Calculated properties

Co-Pt-Ni compound Co₅Pt₄Ni₄ [I4/m, No. 87] by PBEsol => mean atomic volume 12.0 Å³/atom
Ta-Ru-Co-Zn compound TaRuCoZn [F4̄3m, No. 216] by SevenNet-0 (machine-learned potential) => mean atomic volume 14.0 Å³/atom
PbAs2Te4 [Cm] by rev-vdW-DF2 => mean atomic volume 29.9 Å³/atom
Rh-Pt compound RhPt₈ [I4/mmm, No. 139] by r2SCAN => mean atomic volume 15.1 Å³/atom
lithium cadmium indium telluride (LiCdInTe₃) [P1, No. 1] by HSE06 => mean atomic volume 33.8 Å³/atom
Sn3Ge4 [C2/m] by r2SCAN => mean atomic volume 27.9 Å³/atom
scandium sulfide (Sc₂S₃) [Fddd, No. 70] by PBEsol => mean atomic volume 20.5 Å³/atom
AsCuIn₂Te₂ [F222, No. 22] by PET-OMat-S+D3(BJ) (machine-learned potential) => mean atomic volume 29.4 Å³/atom